Simulation summary

1T-ZrSe2 (monolayer, free-standing), defect: Se adatom
functional: HSE
remark: depends on the cell's size; not checked against measurements
binding energy of the free neutral atom to the sheet (positive if bound): 1.69 eV

1T-HfS2 (monolayer, free-standing), defect: Ti adatom
functional: rev-vdW-DF2
remark: not checked against measurements
binding energy of the free neutral atom to the sheet (positive if bound): 4.80 eV

H adatom on a freestanding 2H-WS2 monolayer
functional: rev-vdW-DF2
remark: not checked against measurements
binding energy of the free neutral atom to the sheet (positive if bound): 0.55 eV

F adatom on free-standing phosphorene
functional: HSE
remark: not checked against measurements
binding energy of the free neutral atom to the sheet (positive if bound): 2.65 eV

Mo adatom on a freestanding 2H-MoSe2 monolayer
functional: r2SCAN+rVV10
remark: the same atoms are lower as another defect; not checked against measurements
binding energy of the free neutral atom to the sheet (positive if bound): 0.97 eV

Au adatom adsorbed above the outer S atomic plane of free-standing monolayer Janus 2H-MoSSe
functional: r2SCAN+rVV10
remark: not checked against measurements
binding energy of the free neutral atom to the sheet (positive if bound): 1.08 eV

H interstitial within a freestanding 1T-ZrS2 monolayer
functional: r2SCAN+rVV10
remark: depends on the cell's size; the same atoms are lower as another defect; not checked against measurements
binding energy of the free neutral atom to the sheet (positive if bound): 0.68 eV

intralayer Li interstitial in free-standing monolayer 2H-WSe2
functional: HSE
remark: the same atoms are lower as another defect; not checked against measurements
binding energy of the free neutral atom to the sheet (positive if bound): -1.82 eV

S adatom on freestanding monolayer 2H-MoS2 under 2% biaxial tensile strain
functional: rev-vdW-DF2
remark: not checked against measurements
binding energy of the free neutral atom to the sheet (positive if bound): 2.14 eV

extra S atom on the surface of free-standing pentagonal monolayer PdS2
functional: r2SCAN+rVV10
remark: not checked against measurements
binding energy of the free neutral atom to the sheet (positive if bound): 2.33 eV

extra Al atom on the surface of free-standing pentagonal monolayer PdSe2
functional: rev-vdW-DF2
remark: depends on the cell's size; not checked against measurements
binding energy of the free neutral atom to the sheet (positive if bound): 3.41 eV

Sn adatom defect in free-standing monolayer h-BN
functional: HSE
remark: not checked against measurements
binding energy of the free neutral atom to the sheet (positive if bound): 0.23 eV